Computed values

| crystal | symmetry | case | functional | remark | avg. phonon-defect relaxation rate 1/τ_def (f = 0.5 THz) [ns⁻¹] | avg. phonon-defect relaxation rate 1/τ_def (f = 1 THz) [ns⁻¹] | avg. phonon-defect relaxation rate 1/τ_def (f = 1.5 THz) [ns⁻¹] | avg. phonon-defect relaxation rate 1/τ_def (f = 2 THz) [ns⁻¹] | avg. phonon-defect relaxation rate 1/τ_def (f = 3 THz) [ns⁻¹] | avg. phonon-defect relaxation rate 1/τ_def (f = 4 THz) [ns⁻¹] |
|---|---|---|---|---|---|---|---|---|---|---|
| zinc indium gallium oxide ZnInGaO4 | No. 160 | Er substituting for Zn (Er(Zn)), ordered structure, +1 charge state, defect concentration 1×10²⁰ cm⁻³, electron-phonon scattering neglected | HSE06 (partly with r²SCAN force constants) + T-matrix and Boltzmann transport | the same calculation in r2SCAN missed its lab check on dopants that give free carriers; the defect's scattering is probably a little low; the real, disordered material conducts heat much less well | 0.036 | 0.69 | 7.2 | 55 | 63 | 50 |